Calculated properties

an O vacancy near the interface of m-HfO2(001) on a-SiO2 (5.9 Å inside the m-HfO2 layer, measured from interface 1) was studied in TASK (remark: one site in one model; shallow levels aren't counted), where its stable charge q for E_F at the VBM of monoclinic HfO2 equals 2 e and its lowest-energy charge state with E_F at the CBM of monoclinic HfO2 equals -2 e. A Cl atom (in Cl4Ta; bonded to Ta, and to Zn of the surface; one of 2 alike) of reacted TaCl5 (split into Cl4Ta (on F, O and Zn) and Cl (on Zn)) on fluorinated wurtzite ZnO(10-10) with 11.9 F per nm² (surface concentration Γ = 0.75 nm⁻²) was studied in PBEsol ΔSCF on r2SCAN+rVV10 geometries (remark: its lab check passed, but had no case like this; the surface is metastable, as it has a lower form; other products may be lower), where its Cl 2p3/2 core ionization energy (relative to the vacuum level of the surface with no adsorbate, calibrated using one experimental peak) equals 205.93 eV. one additional B atom incorporated in an amorphous Ti37Al27C36 matrix (in one cell, at the highest saddle of the easiest endless path, with nearby atoms Al 2.01, Al 2.03, Al 2.20, Al 2.29, Ti 2.29 Å away, without zero-point energy) was studied in r²SCAN (remark: not checked against measurements; a most stable site has a host atom moved to another place, and a lower one may have been missed; for H in metallic glasses such barriers are mostly above the measured ones; a learned potential made the glass), where its diffusion activation energy E_D equals 2.73 eV. an adatom of Al on the Se face on free-standing monolayer WSSe (Janus 2H) was studied in HSE (remark: such sites, shapes and spins missed their lab check), where its Δz of Al above the outermost atomic plane (q = 0) equals 2.20 angstrom, its Al Bader charge, charge state 0 equals 0.56 e, its minimum Al–Se distance for defect charge -1 equals 2.64 angstrom, its Δz of Al above the outermost atomic plane (q = -1) equals 2.12 angstrom and its Al Bader charge, charge state -1 equals 0.56 e. Within DD-r2SCAN, a defect pair of a Zr dopant on an Al site and a N dopant on an O site (Zr_Al–N_O) in corundum (Al2O3) (charge-state-specific ground-state geometry) (remark: the supercell may bias an open shell's anisotropy; not checked against measurements) is found to have a lowest principal elastic dipole moment at charge +1 and E_F = E_v (positive sign: defect expands the lattice) of 17.7 eV, an intermediate principal double-force moment of the defect (elastic dipole, positive = expansive), charge +1, Fermi level at the top of the valence band of 21.7 eV and a largest principal value of the elastic dipole tensor in charge state +1 with the Fermi level at the VBM (positive for lattice expansion) of 25.3 eV. the SiF3-SiH2OH silicon model cluster at the second transition state of aqueous HO2⁻ oxidation of its Si-Si bond (3 further explicit waters, etchant at 1 mol/L, multistep oxidation; at this point: Si-O forms, Si-Si breaks, O-O breaks and 3 H transfers) was studied in B3LYP-D4/C-PCM, where its distance between the central Si and the leaving Si equals 2.444 angstrom and its magnitude of the imaginary vibrational frequency equals 414 1/cm. N on Se's site in 2H-WSe2 [P63/mmc] (net spin 1 μB at charge 0 and 0 μB at charge -1) was studied in DD-r2SCAN (remark: such values missed their lab check), where its full width at half maximum of the emission band at 0 K for electron capture at charge 0 equals 0.05 eV and its 0 K emission peak width (FWHM) for capture of a VBM hole by the -1 charge state equals 0.05 eV. SiCl2N(C(CH3)(NCH3))(CH3)* + Cl* formation from SiCl3N(C(CH3)(NCH3))(CH3)* on (110)-oriented, Co/Si-terminated CoSi2 was studied in r2SCAN+rVV10//rev-vdW-DF2 (remark: the same calculation in rev-vdW-DF2 missed its lab check; a lower, chelated state may have been missed; the saddle is mainly another motion than the bond's breaking), where its intrinsic activation energy of the surface step, from the adsorbed reactant equals 0.33 eV. A Zn atom (neighbours O at 1.97, 1.98, 1.98 and 2.01 Å; nearest metal Zn at 2.90 Å; 3.42 Å from the defect) at interstitial H (charge +1; as a hydroxyl; nearest metals Zn at 2.3 Å, In at 2.5 Å, In at 2.6 Å, In at 2.8 Å and In at 2.9 Å) in amorphous In-Zn mixed oxide with a molar In-to-Zn ratio of 1:2 was studied in r²SCAN (remark: not checked against measurements; a learned potential made the glass; without the cell's charged background, about 0.2 eV higher per unit of positive charge; with the core hole its sign may differ), where its initial-state zinc 1s core-electron binding energy minus its mean value in the film without defects equals 0.17 eV and its initial-state contribution to the Zn 1s binding energy shift, referenced to the same atom with no defect present equals 0.15 eV. a near-interface V_Si in the ZrO2/SiO2/Si(001) gate stack (interface 1: upper (001) face of Si next to SiO2, distance into Si: 1.7 Å, site coordination: 4 Si) was studied in r²SCAN (remark: one site in one model; a nearby site is lower; a lower state of another sort isn't counted; includes a wider rearrangement of the stack; not converged with the cell's size; the same calculation in HSE06 missed its lab check), where its effective Hubbard correlation energy U of the defect at charge -1 equals 1.03 eV. In-As bond oxidation by H2O2 + H3O⁺ (aqueous, In(OH)2(H2O)-AsH2 cluster as a model for InAs) (extra explicit H2O: 3, etchant: 1 M and preassociated, oxidation: multistep) was studied in ωB97M-V/C-PCM//B3LYP-D4 (remark: this method missed its lab check; probably too high, as this functional overestimates saddles with a long O-O bond; includes the metal's uptake of water; the metal may hold too few waters), where its relative free energy of transition state 1 from the separated reactants, As–O bond making and O–O bond breaking, 25 °C equals 30.4 kJ mol⁻¹. MoBr on Si-terminated Mo3Si(110) with 8.9 O atoms per nm² preadsorbed (in-plane cell area 1.35 nm²) was studied in optB88-vdW//rev-vdW-DF2 (remark: the same calculation in rev-vdW-DF2 missed its lab check on clean surfaces; the surface itself rearranges; the layer rearranges into a lower form than its reference), where its formation energy referenced to solid Mo and gas-phase HBr and H2 equals -0.88 eV and its change in adsorption energy relative to the clean surface (positive = weaker binding) equals 0.10 eV. A defect pair of a S dopant on an O site and a Mg dopant on a Ga site (S_O–Mg_Ga) in β-Ga2O3 (charge +3, at a 6-fold site of Ga and a 3-fold site of O, C1 symmetry, atom: the defect's S, with 2 O, 1 Ga and 1 Mg as neighbours) was studied in r²SCAN, where its on-site force constant along the stiffest axis (all other atoms fixed) equals 35.6 eV/Å², its intermediate principal value of the onsite force-constant tensor Φ_ii (all other atoms clamped) equals 31.7 eV/Å² and its lowest eigenvalue of the single-atom Hessian (all other atoms frozen) equals 18.6 eV/Å². the gas-phase dissociative electron attachment e⁻ + CoCp(CO)(py) → Co(CO)(py) + Cp⁻ (py: pyridine) was studied in B2GP-PLYP-D3(BJ)//ωB97X-D3(BJ) (remark: not checked against measurements; a ground state's spin is unsure; spin-contaminated; an electronic state is unsure), where its thermodynamic threshold (T = 0 K) equals 0.93 eV. Within ωB97M-V/SMD//B3LYP-D4, the aqueous oxidation of the Ge-Si bond of GeH2(SiH3)-SiH3 (a cluster model of SiGe) by H2O2 (1 further explicit water, etchant at 1 mol/L, multistep oxidation) (remark: this method missed its lab check; ωB97M-V's barriers for Ge and SiGe are far above those from measured etch rates) is found to have a free energy of activation ΔG_act (25 °C, max. rise from reactants or any prior minimum) of 140.3 kJ mol⁻¹, a log₁₀(k_TST/s⁻¹) per bond (25 °C, [etchant] = 1 M) of -11.8 and a log10 of the bimolecular Eyring rate constant per bond (L mol⁻¹ s⁻¹, 25 °C, dilute limit) of -11.8. Within r2SCAN on HSE06 geometries, a Pd dopant on a Si site (Pd_Si) in β-N4Si3 (charge -3, spin 1/2, about C1 symmetry, nucleus: N with 3 Si at 1.72 to 1.77 Å, 3.14 Å from the atom with the most spin) is found to have a quadrupolar coupling constant C_Q for nitrogen-14 of -2.17 MHz and a local spin population from Voronoi analysis of 0.026 electrons.